PET-OMAD-S (machine-learned potential) predicts that Hg3ZnSeTe3 [Pmm2] has a bulk modulus B_0 of 44 GPa.